Computed values

SrPt2Ge2 [No. 139] was studied in r2SCAN, where its volumetric mass density equals 10.31 g/cm³, its formation energy with respect to competing phases equals 68 meV per atom, its cohesion energy equals 4.97 eV atom⁻¹ and its D(E_F) equals 0.49 per eV per atom.
TaRe [No. 221] was studied in r2SCAN, quasi-harmonic to first order, where its mean linear thermal expansion coefficient at 300 K from r2SCAN equals 4.6 ppm/K, its average linear thermal expansion coefficient from 300 to 1000 K calculated with r2SCAN equals 4.8 ppm/K and its thermodynamic Gruneisen parameter γ_th at T = 300 K from the r2SCAN meta-GGA equals 1.66.
LiClF2 [No. 5] was studied in r2SCAN+rVV10, where its theoretical direct band gap equals 3.46 eV.
Within r2SCAN, Ti2Ag2In [No. 139] is found to have a solar absorptivity of a planar surface of 43 %, a −ε_1/ε_2 at 300 nm of 0.00, a reflectance R at λ = 300 nm of 38 %, a visible light transmittance of a film 10 nm thick of 27 %, a reflectance difference between polarizations at 300 nm of 4 points and a middle principal plasma frequency normalised by the highest of 1.